Computed values

compound	symmetry	functional	result
monoclinic BiIn3Se6	Pm, no. 6	PET-OMat-S+D3(BJ) (machine-learned potential)	formation energy -0.5 eV/atom
triclinic ZrTiS4	P-1, no. 2	PET-OMAD-S (machine-learned potential)	volume 19 Å³/atom